DFT results

We ran ωB97M-V/SMD//B3LYP-D4 with no outer waters on the stepwise complex formation reaction [Pt(H2O)4]²⁺ + Cl⁻ ⇌ [PtCl(H2O)3]⁺ + H2O in aqueous medium (remark: this method missed its lab check; the method's mean absolute error on like measurements is 8.1 log units) and found that its base-10 logarithm of the binding constant K at 25 °C is 17.0 and its standard Gibbs free energy of reaction at 25 °C is -96.9 kJ mol⁻¹.

We ran rev-vdW-DF2 on *CHNHC → *CNHC + *H over Ni(111) (remark: this method missed its lab check) and found that its forward activation barrier from the adsorbed reactant is 0.94 eV.

When Ti substituting for one Nb atom at a depth of 4.6 Å in Nb(110) is calculated with r2SCAN+rVV10 on rescaled rev-vdW-DF2 geometries (remark: the same calculation in rev-vdW-DF2 missed its lab check on pure metals), the substitutional energy of Ti at the Nb site (μ_Ti and μ_Nb from the pure solids) is 0.07 eV.

We ran HSE06 on r2SCAN+rVV10 geometries on antipolar orthorhombic (Pbca) ZrO2 with Sb on 6.25% of the cation sites and compensating vacancies on 1.56% of the O sites (stress-free, one quasi-random Zr30Sb2O63 cell) (remark: not checked against measurements) and found that its highest occupied state relative to that of the ferroelectric Pca2_1 phase (anion alignment) is 0.05 eV and its E<sub>CBM</sub> − E<sub>CBM</sub>(polar Pca21 phase), aligned at the anions is -0.13 eV.

We ran r2SCAN-D4/SMD//B3LYP-D4 with no outer waters on the aqueous conversion of [WO(H2PO4)2(OH)2(H2O)] (distorted octahedral, singlet, ligand bound by 2 phosphoryl O, protonated at phosphoryl O ×4) to [WO2(H2PO4)(H3PO4)(OH)(H2O)] (octahedral, singlet, ligand bound by 2 phosphoryl O, protonated at phosphoryl O ×5) (balanced by liquid water; ligand, in any protonation state: phosphate) (remark: not checked against measurements) and found that its ΔG°(25 °C) is -0.4 kJ mol⁻¹.

We ran r2SCAN-D4/SMD//B3LYP-D4 on the reaction of H<sub>2</sub>O with SiH(GeH<sub>3</sub>)(SiH<sub>3</sub>)<sub>2</sub> in water to give SiH(OH)(SiH<sub>3</sub>)<sub>2</sub> and GeH<sub>4</sub> (undissociated species, c = 1 mol/L, pure H2O as implicit solvent only) (remark: checked against only a few measurements) and found that its change in Gibbs energy on reaction at 25 °C is -41.1 kJ mol⁻¹.

We ran transition-state theory on rev-vdW-DF2//r2SCAN+rVV10 (no better than guessing on published processes) on the initial uptake of (1,3-cyclohexadiene)(p-cymene)ruthenium after the inhibitor bis(dimethylamino)dimethylsilane (100 Pa; a full layer wherever it stays) on adsorbate-free Ru(0001) against model SiOCH (methylated a-SiO<sub>2</sub>, 2.8 Si-bound CH<sub>3</sub> and 1.4 OH per square nanometre) (10 Pa precursor partial pressure) (remark: this method missed its lab check on sticking probabilities; first steps on ideal surfaces, not a film's selectivity; one patch of a glass that a learned potential made; the limits are for a further step that takes 1 s or no time; the slab may have a lower form; this approach missed its lab check on selectivity; uptake on Ru(0001) may be too high; uptake on SiOCH is rough) and found that its log10 uptake-rate ratio, Ru(0001) over SiOCH, at 150 °C (lower bound) is -2.6, its log10 uptake-rate ratio, Ru(0001) over SiOCH, at 250 °C (lower bound) is -2.0, its log10 uptake-rate ratio, Ru(0001) over SiOCH, at 350 °C (lower bound) is -1.6, its upper bound of log_10(r_Ru(0001)/r_SiOCH), r = uptake rate, at 150 °C is -1.5, its upper bound of log_10(r_Ru(0001)/r_SiOCH), r = uptake rate, at 250 °C is -1.0 and its upper bound of log_10(r_Ru(0001)/r_SiOCH), r = uptake rate, at 350 °C is 0.9.

We ran r2SCAN on one Zn interstitial in hydrogenated amorphous silicon carbide, a-SiC:H, at 42% H (total cell charge 0, mean over cells of the lowest-energy site) (remark: this method missed its lab check; the glass is a bond-switching model) and found that its separation of the zinc atom from its closest neighbor is 1.65 Å.